Simulation summary

At the PET-OMAD-S (machine-learned potential) level, cubic perovskite BZO (+2.4% uniaxial strain along [111], other dimensions held) shows an energy relative to the unstrained cell of 6.591 meV/atom and a uniaxial stress, positive in tension of 5.887 GPa.
At the vdW-DF2 level, As2In4PSb in Amm2, orthorhombic shows a volume of 34 Å³ per atom.